{"compound": "gas-phase fragmentation [Co(CO)2(NO)(OH2)]⁺ → [Co(CO)2(NO)]⁺ + H2O", "method": "ωB97M-V//ωB97X-D3(BJ)", "remark": "not checked against measurements; spin-contaminated", "dissociation energy at 0 K [eV]": 1.10}
{"compound": "O3 W1", "space_group": "P2_1/c", "system": "boron incorporated on the tungsten sublattice", "method": "DD-RSH-CAM", "remark": "this charge state isn't settled", "distance from the B atom to its nearest neighbour, O (charge -3) [Å]": 1.34, "displacement of the B atom from the lattice site (charge -3) [Å]": 1.10}
{"compound": "gas-phase dissociation ZrCpCl2 → ZrCl2 + Cp", "method": "CCSD(T)//ωB97X-D3(BJ)", "remark": "not checked against measurements", "bond dissociation energy at 0 K [eV]": 4.91}
{"compound": "Cl at a subsurface interstitial site of Si-terminated CoSi2(111)", "system": "2.0 Cl atoms/nm², lowest-energy site within 2.58 Å below the surface", "method": "rev-vdW-DF2", "remark": "metastable, as a structure with a displaced host atom lies over 1 eV lower", "height of Cl above the clean surface's top atoms [Å]": -1.63, "distance from Cl to the nearest Co [Å]": 2.06, "distance from Cl to the nearest Si [Å]": 2.13, "Bader charge of Cl [e]": -0.94}
{"compound": "Al3 N4 Y1", "space_group": "Cm", "system": "magnesium incorporated on the yttrium sublattice, alloy with an ordered atomic arrangement", "method": "HSE06", "distance from the Mg atom to its nearest neighbour, N (charge +1) [Å]": 1.96, "displacement of the Mg atom from the lattice site (charge +1) [Å]": 0.44, "distance from the Mg atom to its nearest neighbour, N (charge 0) [Å]": 2.02, "displacement of the Mg atom from the lattice site (charge 0) [Å]": 0.18, "distance from the Mg atom to its nearest neighbour, N (charge -1) [Å]": 2.00, "displacement of the Mg atom from the lattice site (charge -1) [Å]": 0.03}
{"compound": "β-Si3N4(0001) termination carrying 6.0 NH2 + 6.0 NH per nm²", "system": "C atom (in C2H11AlHfN3; bonded to 3 H and Al; C-Al 1.97 Å) of the adsorbed product of the step Hf-N-H* + AlMe3 → Hf-N-AlMe2* + CH4 (earlier: HfCl4 binds at N-H and loses Cl as HCl, then NH3 replaces the grafted group's Cl with NH2, releasing HCl (three times)), adsorbed at an areal density of 0.67/nm²", "method": "r2SCAN+rVV10", "remark": "the product may have lower forms", "bond length C-H [Å]": 1.10, "height above the adsorbate-free surface's top heavy atom [Å]": 4.5}
{"compound": "reaction Ni(iPr-amd)2* → Ni(CH3CH(CH2)NC(CH3)NCH(CH3)CH3)(iPr-amd)* + H* on Al/Ni-terminated NiAl(110) precovered with 7.3 CH3 per nm²", "system": "1.64 nm² cell, iPr-amd: N,N'-diisopropylacetamidinate", "method": "harmonic transition-state theory on rev-vdW-DF2", "remark": "this method missed its lab check on clean surfaces' barriers; may be too fast, as any rise to the separated fragments isn't counted", "log10 of the forward rate constant in s⁻¹ (200 °C)": -5.6, "log10 of the forward rate constant in s⁻¹ (300 °C)": -2.5, "log10 of the forward rate constant in s⁻¹ (400 °C)": -0.3, "log10 of the reaction probability per collision from the gas (300 °C, if the layer doesn't block it)": -12.8}
{"compound": "dissociation of adsorbed AlH2I into adsorbed AlHI and H on Mo(110)", "method": "optB88-vdW//rev-vdW-DF2", "remark": "the same calculation in rev-vdW-DF2 missed its lab check", "energy of the transition state relative to the gas-phase reactant [eV]": -3.53}
{"compound": "gas-phase dissociative ionization e⁻ + Te(OH)(OiPr) → Te(OH) + OiPr⁺ (rearranged) + 2 e⁻", "method": "PBE0-D3(BJ)//ωB97X-D3(BJ)", "remark": "not checked against measurements", "thermochemical threshold energy at 0 K [eV]": 7.97}
{"compound": "the gas-phase abstraction AlCl3 + H → AlCl2 + HCl", "method": "r2SCAN-D4//ωB97X-D3(BJ)", "remark": "the same calculation in ωB97M-V missed its lab check on activation energies; the saddle lies below the separated products", "activation enthalpy at 298 K (from separated reactants, doublet path) [kJ/mol]": 35.5}
{"compound": "Sb + Pb system (two neutral atoms in free space)", "system": "lowest state found, E(AB) − E(A) − E(B)", "method": "scalar-relativistic ωB97M-V", "remark": "not checked against measurements; lacks spin-orbit coupling, which matters here", "interaction energy (1.2 Å apart) [eV]": 150.7, "interaction energy (1.3 Å apart) [eV]": 97.77, "interaction energy (1.4 Å apart) [eV]": 63.85, "interaction energy (1.5 Å apart) [eV]": 41.75, "interaction energy (1.6 Å apart) [eV]": 27.11, "interaction energy (1.8 Å apart) [eV]": 10.64}
{"compound": "hydroxylated α-cristobalite SiO2(101) with 4.9 single silanols per nm²", "system": "reaction O-Sn(NMe2)3* + H2O + H2O → O-Sn(NMe2)2(OH)* + HNMe2 + H2O (co-reactant's ligand exchange; following O-H* + Sn(NMe2)4 → O-Sn(NMe2)3* + HNMe2; the grafted Sn is bonded to one O of the surface), surface supercell of 1.63 nm²", "method": "r2SCAN+rVV10", "remark": "this method missed its lab check on barriers", "activation barrier (from the adsorbed state) [eV]": 0.11, "transition-state energy (relative to the separated reactants) [eV]": -1.14, "reverse barrier (from the adsorbed products) [eV]": 0.59, "overall barrier (largest rise from any state to a later one, desorption included) [eV]": 1.49}
{"compound": "Si–Ge bond oxidation in SiH(SiH3)2-GeH3 (SiGe model cluster) by aqueous HO2⁻", "system": "1 M etchant, +3 explicit H2O, multi-step oxidation", "method": "B3LYP-D4/C-PCM", "remark": "this method missed its lab check; ωB97M-V's barriers for Ge and SiGe are far above those from measured etch rates", "Gibbs energy rise at 25 °C (between the two points that set ωB97M-V's barrier) [kJ/mol]": 60.9}
{"compound": "interstitial Mo in amorphous Zr2Al2O7", "system": "for q = +1, averaged over cells with only the lowest-energy site of each counted", "method": "r²SCAN", "remark": "a learned potential made the glass", "Bader charge of Mo [e]": 1.33, "net spin moment [μB]": 1}
{"compound": "hydrolysis of the Y–O bond in the Y2O3 cluster model Y(OH)2(H2O)-OY(OH)2(H2O) by H2O in aqueous solution", "system": "hydrolytic cleavage in neat water with 3 additional explicit waters", "method": "ωB97M-V/SMD//B3LYP-D4", "remark": "this method missed its lab check; in ωB97M-V/SMD it lies below a neighboring minimum, so is no barrier from that side; includes the metal's uptake of water; the metal may hold too few waters; forms with a further bridge, which can be much lower, were left out", "Gibbs energy of the transition state relative to the separated reactants (Y-O breaks, 25 °C) [kJ/mol]": -7.8}
{"compound": "amorphous HfO2 with 6.7 OH per nm²", "system": "reaction CF3C2H4SH → C3H4F3S* + H* (by S-H scission), 1.19 nm² cell, gas at 10 Pa", "method": "transition-state theory on rev-vdW-DF2//r2SCAN+rVV10", "remark": "this method missed its lab check on sticking probabilities; one patch of a glass that a learned potential made; the product can fall back, so it assumes a further step that takes 1 s; the product is barely a minimum; with estimated vibrations", "log10 of the net rate per site in s⁻¹, ignoring competing reactions (150 °C)": -5.0, "log10 of the net rate per site in s⁻¹, ignoring competing reactions (250 °C)": -6.7, "log10 of the net rate per site in s⁻¹, ignoring competing reactions (350 °C)": -7.9, "log10 of the net rate per site in s⁻¹, ignoring competing reactions (450 °C)": -8.7}
{"compound": "Na + Zn system (two neutral atoms in free space)", "system": "lowest-lying state found, classical elastic scattering, repulsive part of the interaction, vs. relative kinetic energy", "method": "scalar-relativistic r2SCAN", "remark": "not checked against measurements", "momentum-transfer cross section (at 100 eV) [Å²]": 2.79, "momentum-transfer cross section (at 300 eV) [Å²]": 1.64, "momentum-transfer cross section (at 1000 eV) [Å²]": 0.774, "momentum-transfer cross section (at 3000 eV) [Å²]": 0.354}
{"compound": "gas-phase EI fragmentation pathway ReI3 + e⁻ → ReI2 + I⁺ + 2e⁻", "method": "PBE0-D3(BJ)//ωB97X-D3(BJ)", "remark": "not checked against measurements; includes a large, rough spin-orbit shift", "thermochemical threshold energy at 0 K [eV]": 12.58}
{"compound": "Rh5 Y1", "space_group": "P6/mmm", "system": "at the r2SCAN equilibrium geometry", "method": "LAK + Boltzmann transport with a constant mean free path", "remark": "the same calculation in r2SCAN missed its lab check", "apparent carrier density from the size of the mean Hall coefficient at 295 K [×10²² cm⁻³]": 7.26, "Hall mobility at 295 K per nm of mean free path [cm²/(V s)]": 1.18}
{"compound": "gaseous SiH(NSi2H6)⁺", "system": "doublet, cation of: (disilylamido)hydridosilicon", "method": "ωB97X-D3(BJ)", "Hirshfeld charge on the central Si atom [e]": 0.69, "Hirshfeld charge on the lone H on the central Si [e]": 0.03, "Hirshfeld charge on the disilylamido ligand [e]": 0.28, "Hirshfeld spin population on the central Si atom": 0.75, "Hirshfeld spin population on the lone H on the central Si": 0.14, "Hirshfeld spin population on the disilylamido ligand": 0.11}
{"compound": "H2O2 adsorbed on the clean, buckled-dimer Si(100)-p(2×2) surface", "system": "coverage 0.85 per nm², reacted: split into 2 × OH (on Si), 1 O-O bond opened", "method": "r2SCAN+rVV10", "remark": "this method missed its lab check; other products may be lower", "reactive adsorption energy from the gas (negative if exothermic) [eV]": -6.98}
{"compound": "gaseous Hf(C5H5)3", "system": "from the crystal with space group P63/m, 2 formula units per primitive cell", "method": "r2SCAN on an unrelaxed geometry taken from a crystal", "energy of the S = 3/2 state relative to the S = 1/2 state [kJ/mol]": 367}
{"compound": "a-InGaZnO (In:Ga:Zn = 2:1:3)", "system": "O atom (neighbours Ga at 1.90 Å (which has 5 O), In at 2.06 Å (4 O), In at 2.18 Å (6 O); 2.57 Å from the defect) at interstitial H (charge -1; as H on metal; nearest metals Zn at 1.7 Å, In at 2.0 Å, Zn at 3.0 Å, In at 3.0 Å and Zn at 3.5 Å)", "method": "HSE06 ΔSCF on r2SCAN geometries", "remark": "not checked against measurements; a learned potential made the glass; usually not the lowest form at this charge; without the cell's charged background, about 0.2 eV higher per unit of positive charge", "core-level O 1s binding-energy shift (relative to its element's mean in the defect-free film) [eV]": -0.34}
{"compound": "amorphous InGaZnO4 of low density (4.75 g/cm³)", "system": "Ga atom (bonded to 4 O at 1.81 to 1.93 Å), defect-free, quenched sample 1", "method": "LAK on r2SCAN geometries", "remark": "such values missed their lab check; a learned potential made the glass", "quadrupole coupling C_Q of ⁷¹Ga [MHz]": 18.1}
{"compound": "a-InGaZnO (In:Ga:Zn = 3:1:1)", "system": "O atom (bonded to 4 In; 2.67 Å from the defect) at interstitial H (charge -1; as H on metal; nearest metals In at 1.9 Å, In at 2.1 Å, In at 2.9 Å, In at 3.2 Å and In at 3.7 Å)", "method": "r²SCAN", "remark": "not checked against measurements; a learned potential made the glass; usually not the lowest form at this charge; includes a lasting rearrangement of the glass; without the cell's charged background, about 0.2 eV higher per unit of positive charge; with the core hole its sign may differ", "initial-state O 1s binding-energy shift (relative to its element's mean in the defect-free film) [eV]": -0.18, "initial-state O 1s binding-energy shift (relative to the same atom without the defect) [eV]": -0.19}
{"compound": "W((CH3)3CN)2(N(CH3)2)2 adsorbed on W(110)", "method": "r2SCAN+rVV10//rev-vdW-DF2", "remark": "the same calculation in rev-vdW-DF2 missed its lab check on binding energies", "harmonic free energy of adsorption at 10 Pa (200 °C) [eV]": -3.34, "harmonic free energy of adsorption at 10 Pa (300 °C) [eV]": -2.94, "harmonic free energy of adsorption at 10 Pa (400 °C) [eV]": -2.54}
{"compound": "interstitial Cu in amorphous Ta75Si25", "system": "inserted into the largest voids, then relaxed, average over sites", "method": "RPBE on r2SCAN geometries", "remark": "not checked against measurements; a learned potential made the glass", "solution energy (against bulk Cu) [eV]": 0.80}
{"compound": "S replacing Si at the (114)[1-10] STGB in C11b WSi2", "system": "most compressed Si substitutional site, solute coverage 1/0.82 nm⁻²", "method": "r²SCAN", "remark": "not checked against measurements", "segregation energy from a substitutional site in bulk WSi2 (negative if bound) [eV]": -0.57}
{"compound": "vacancy of Pt beside a vacancy of Se in free-standing monolayer 1T-PtSe2", "method": "rev-vdW-DF2", "most stable charge with Fermi level in mid gap [e]": 0.00}
{"compound": "the gas-phase dissociative ionization e⁻ + HtBu-amd → (CH3)2CNC(CH3)NHC(CH3)3 + CH3⁺ + 2 e⁻", "system": "parent molecule: N,N'-di-tert-butylacetamidine", "method": "ωB97M-V//ωB97X-D3(BJ)", "thermochemical threshold energy at 0 K [eV]": 12.89}
{"compound": "gas-phase dissociative ionization e⁻ + SeCl(NEtMe) → Se(NEtMe)⁺ + Cl + 2 e⁻", "method": "PBE0-D3(BJ)//ωB97X-D3(BJ)", "remark": "not checked against measurements", "thermochemical threshold energy at 0 K [eV]": 10.22}
{"compound": "a-GaZnO (Ga:Zn = 1:2)", "system": "Zn atom (bonded to 4 O; 2.87 Å from the defect) at an O vacancy (charge +2; the missing O was bonded to 4 Zn; nearest metals Zn at 2.1 Å, Zn at 2.4 Å, Zn at 2.5 Å, Zn at 2.9 Å and Ga at 3.0 Å)", "method": "LAK on r2SCAN geometries", "remark": "such values missed their lab check; a learned potential made the glass; includes a lasting rearrangement of the glass", "quadrupole coupling C_Q of ⁶⁷Zn [MHz]": 21.4}